Compound & Symmetry & Case & Method & Remark & Result \\
\hline
hexagonal molybdenum monophosphide & P-6m2, #187 & free-standing (10-10) nanofilm (thickness 1.12 nm), 8 atomic planes, asymmetric terminations, P-terminated upper surface with an ordered array of 9.7 Cl adatoms per nm², 300 K, current parallel to [1-210] & RPBE on rescaled r2SCAN geometries & not checked against measurements; the adsorbed atoms are so close that they probably repel and overlap & ballistic conductance per unit width for a Fermi level shift of -0.2 eV 8.42 G₀/nm; ballistic conductance per unit width for a Fermi level shift of -0.1 eV 7.97 G₀/nm; ballistic conductance per unit width for a Fermi level shift of +0.1 eV 7.85 G₀/nm; ballistic conductance per unit width for a Fermi level shift of +0.2 eV 8.00 G₀/nm \\
cubic iridium & Fm-3m, #225 & free-standing (100) nanofilm (thickness 1.16 nm), 6 monolayers, 300 K, transport along [011] & RPBE on rescaled r2SCAN geometries & not checked against measurements & width-normalized ballistic conductance 25.3 G₀/nm; specific ballistic conductance Gb/A 1.68 ×10¹⁵ S/m²; ballistic conductance per unit area normalised by its bulk value 0.843; conductivity ratio σ/σ_bulk assuming equal, constant relaxation times 0.679 \\
cubic copper & Fm-3m, #225 & free-standing (111) nanofilm (thickness 0.62 nm), thickness: 3 atomic layers, top-side adsorbate: ordered Cl at 9 atoms/nm², temperature: 300 K, transport direction: [1-21] & RPBE on rescaled r2SCAN geometries & not checked against measurements; the adsorbed atoms are so close that they probably repel and overlap & ballistic conductance per unit width for a Fermi level shift of -0.2 eV 8.87 G₀/nm; ballistic conductance per unit width for a Fermi level shift of -0.1 eV 8.65 G₀/nm; ballistic conductance per unit width for a Fermi level shift of +0.1 eV 9.24 G₀/nm; ballistic conductance per unit width for a Fermi level shift of +0.2 eV 9.48 G₀/nm \\
cubic ruthenium monoaluminide & Pm-3m, #221 & free-standing (110) nanofilm (thickness 1.05 nm), thickness: 5 atomic layers, top-side adsorbate: ordered N at 7.9 atoms/nm², temperature: 300 K, transport direction: [001] & r2SCAN meta-GGA & not checked against measurements; magnetic here, unlike the bulk, perhaps spuriously; functionals differ widely on its moments & ballistic conductance per unit width for a Fermi level shift of -0.2 eV 12.4 G₀/nm; ballistic conductance per unit width for a Fermi level shift of -0.1 eV 12.9 G₀/nm; ballistic conductance per unit width for a Fermi level shift of +0.1 eV 11.1 G₀/nm; ballistic conductance per unit width for a Fermi level shift of +0.2 eV 9.47 G₀/nm \\
cubic scandium trialuminide & Pm-3m, #221 & free-standing (111) nanofilm (thickness 0.47 nm), 2 monolayers, 300 K, transport along [1-21] & PBEsol on rescaled r2SCAN geometries & not checked against measurements & ballistic conductance per unit width for a Fermi level shift of -0.2 eV 5.86 G₀/nm; ballistic conductance per unit width for a Fermi level shift of -0.1 eV 5.45 G₀/nm; ballistic conductance per unit width for a Fermi level shift of +0.1 eV 4.90 G₀/nm; ballistic conductance per unit width for a Fermi level shift of +0.2 eV 4.50 G₀/nm \\
hexagonal ruthenium metal & P63/mmc, #194 & free-standing (10-10) nanofilm (thickness 0.7 nm), [1-210] transport at 300 K, ordered oxygen adlayer of 8.7 atoms per nm² on top of a slab of 6 atomic layers, each face cut at a plane of ruthenium 0.78 Å above the next plane & r2SCAN meta-GGA & not checked against measurements; magnetic here, unlike the bulk, perhaps spuriously; functionals differ widely on its moments & width-normalized ballistic conductance 12.4 G₀/nm; specific ballistic conductance Gb/A 1.36 ×10¹⁵ S/m²; ballistic conductance per unit area normalised by its bulk value 0.934; conductivity ratio σ/σ_bulk assuming equal, constant relaxation times 0.630; majority-spin fraction of the ballistic conductance 53 %; G_bal/G_bal,clean along the same crystal direction 0.839 \\
orthorhombic nickel monosilicide & Pnma, #62 & free-standing (010) nanofilm (thickness 0.67 nm), thickness: 4 atomic layers, top-side adsorbate: ordered F at 3.5 atoms/nm², temperature: 300 K, transport direction: [001] & RPBE on rescaled r2SCAN geometries & not checked against measurements & ballistic conductance per unit width for a Fermi level shift of -0.2 eV 3.33 G₀/nm; ballistic conductance per unit width for a Fermi level shift of -0.1 eV 2.95 G₀/nm; ballistic conductance per unit width for a Fermi level shift of +0.1 eV 3.17 G₀/nm; ballistic conductance per unit width for a Fermi level shift of +0.2 eV 3.73 G₀/nm \\
NiAl & Pm-3m & free-standing 1.29 nm thick (100) film, 9 atomic layers, both faces Al-terminated, with 6.1 Cl atoms/nm² adsorbed in an ordered layer on the top face, 300 K, current along [011] & PBEsol on rescaled r2SCAN geometries & not checked against measurements & ballistic conductance per unit width for a Fermi level shift of -0.2 eV 15.8 G₀/nm; ballistic conductance per unit width for a Fermi level shift of -0.1 eV 14.7 G₀/nm; ballistic conductance per unit width for a Fermi level shift of +0.1 eV 16.0 G₀/nm; ballistic conductance per unit width for a Fermi level shift of +0.2 eV 15.2 G₀/nm \\